DFT results

At the r2SCAN+rVV10 level, the F-43m ZnS (110)/C2/c Y2MoO6 (100) interface shows a work of separation of 0.517 J/m², a shortest distance across of 2.02 Å and an interface dipole of 0.844 eV.
At the r2SCAN+rVV10 level, the Pm-3m YbIn (100)/Fm-3m Cu (100) interface, fit 3 shows a work of separation of 2.64 J/m², a shortest distance across of 2.95 Å and a contact potential of -1.43 eV.
At the r2SCAN+rVV10 level, C2/c BiVO4(010) on R-3m SnSb2Te4(0001) shows a work of separation of 0.326 J/m², a shortest distance across of 3.09 Å and an interface dipole of 0.375 eV.
According to r2SCAN+rVV10, the C2/c PrNbO4 (010)/Cmcm Ta3N5 (110) interface has a work of separation of 1.44 J/m², a shortest distance across of 2.08 Å and an interface dipole of -0.913 eV.
According to r2SCAN+rVV10, the I4/mmm Li2CN2 (100)/P6_3mc CdSe (10-10) interface has a work of separation of 0.315 J/m², a shortest distance across of 2.38 Å and an interface dipole of -1.02 eV.
According to r2SCAN+rVV10, the P6_3/mmc Hf2S (10-10)/Cm B4C (010) interface (remark: this method failed a lab check: work of separation) has a work of separation of 3.16 J/m².
According to r2SCAN+rVV10, Ibam SiS2(010) on Fd-3m Si(110), fit 3 has a work of separation of 0.138 J/m², a shortest distance across of 3.32 Å and an interface dipole of -0.527 eV.
At the r2SCAN+rVV10 level, the Fm-3m MgS (100)/P-1 HfZrO4 (001) [baddeleyite (001)] interface shows a work of separation of 1.76 J/m², a shortest distance across of 1.96 Å and an interface dipole of -0.558 eV.
At the r2SCAN+rVV10 level, the Pm-3m LaCd (110)/P6_3/mmc Nb2GaC (0001) interface, fit 2 shows a work of separation of 2.86 J/m², a shortest distance across of 2.87 Å and a contact potential of -1.51 eV.
According to r2SCAN+rVV10, Pm-3m CsCl(110) on P63/mmc WS2(0001) has a work of separation of 0.255 J/m², a shortest distance across of 3.49 Å and an interface dipole of -0.289 eV.
According to r2SCAN+rVV10, the I4/mmm ZrAl3 (101)/R-3m RbTbS2 (10-14) interface (remark: this method failed a lab check: work of separation) has a work of separation of 1.03 J/m².
According to r2SCAN+rVV10, the Pnma GeSe (001)/Pbca HfO2 (010) interface has a work of separation of 0.531 J/m², a shortest distance across of 1.93 Å and an interface dipole of 0.0502 eV.
According to r2SCAN+rVV10, Pm-3m CoGa(111) on Fm-3m Cu(111), fit 2 has a work of separation of 3.30 J/m², a shortest distance across of 2.41 Å and a contact potential of -0.394 eV.
At the r2SCAN+rVV10 level, the P-4m2 AlInAs2 (100) [zincblende (110)]/Fd-3m MgSc2S4 (110) interface shows a work of separation of 0.892 J/m², a shortest distance across of 2.25 Å and an interface dipole of 0.322 eV.
According to r2SCAN+rVV10, the I4/mmm WSi2 (110)/I4/mmm La2O2Te (103) interface, fit 4 (remark: this method failed a lab check: work of separation) has a work of separation of 1.34 J/m².
At the r2SCAN+rVV10 level, the P4/nmm Ta2Se (001)/F-43m ZnTe (110) interface (remark: this method failed a lab check: work of separation) shows a work of separation of 0.265 J/m².
At the r2SCAN+rVV10 level, the Ta2Te bilayer (remark: this method failed a lab check: work of separation) shows a work of separation of 0.526 J/m².
According to r2SCAN+rVV10, the I4_1/amd HfSiO4 (100)/P6_3/mmc MoSe2 (0001) interface has a work of separation of 0.387 J/m², a shortest distance across of 3.03 Å and an interface dipole of 0.203 eV.
At the r2SCAN+rVV10 level, the Pm-3m ZrIr3 (100)/P4/mmm CoPt (001) interface shows a work of separation of 6.24 J/m², a shortest distance across of 2.56 Å and a contact potential of 0.654 eV.
According to r2SCAN+rVV10, the P4_12_12 MgAs4 (100)/F-43m GaAs (110) interface has a work of separation of 0.765 J/m², a shortest distance across of 2.42 Å and an interface dipole of -0.0945 eV.
According to r2SCAN+rVV10, the Im-3m Li (110)/Pm-3n Mo3Si (110) interface, fit 4 has a work of separation of 2.37 J/m², a shortest distance across of 2.59 Å and a contact potential of -0.625 eV.
According to r2SCAN+rVV10, the R3m MoS2 (0001)/I-42d CuGaSe2 (101) interface has a work of separation of 0.252 J/m², a shortest distance across of 2.27 Å and an interface dipole of -0.289 eV.
At the r2SCAN+rVV10 level, the P-3m1 SrZn2As2 (10-11)/Amm2 BaTiO3 (100) interface shows a work of separation of 1.22 J/m², a shortest distance across of 2.27 Å and an interface dipole of -0.293 eV.
According to r2SCAN+rVV10, the Pm-3m TbZn (111)/Fm-3m SrCl2 (111) interface (remark: this method failed a lab check: work of separation) has a work of separation of 0.787 J/m².
At the r2SCAN+rVV10 level, the F-43m SiGe (110)/F-43m GaSb (110) interface shows a work of separation of 1.34 J/m² and a shortest distance across of 2.41 Å.
At the r2SCAN+rVV10 level, the Pnnm CuSe2 (010)/I4/m Hf5Te4 (110) interface shows a work of separation of 1.19 J/m², a shortest distance across of 2.57 Å and a contact potential of 1.77 eV.
According to r2SCAN+rVV10, the F-43m ZnSe (111)B/Pnma SnSe (100) interface, fit 2 has a work of separation of 0.526 J/m², a shortest distance across of 2.45 Å and an interface dipole of 0.944 eV.
At the r2SCAN+rVV10 level, Fddd TiGe2(111) on R3m NiS(11-20) shows a work of separation of 1.72 J/m², a shortest distance across of 2.28 Å and a contact potential of -1.20 eV.
At the r2SCAN+rVV10 level, the R-3m KHoS2 (10-14)/R-3 ZnPtF6 (01-12) interface shows a work of separation of 0.431 J/m², a shortest distance across of 2.28 Å and an interface dipole of -1.46 eV.
At the r2SCAN+rVV10 level, the Cmc2_1 Si2N2O (110)/Pmc2_1 AlGaN2 (010) [wurtzite (10-10)] interface shows a work of separation of 1.74 J/m², a shortest distance across of 1.77 Å and an interface dipole of 0.596 eV.
At the r2SCAN+rVV10 level, the F-43m InP (110)/P4/nmm PrSF (001) interface shows a work of separation of 0.741 J/m², a shortest distance across of 2.66 Å and an interface dipole of 0.315 eV.
According to r2SCAN+rVV10, the P6_3/mmc Ru (0001)/P-62m Pd2Si (11-21) interface has a work of separation of 4.19 J/m², a shortest distance across of 2.38 Å and a contact potential of -0.0749 eV.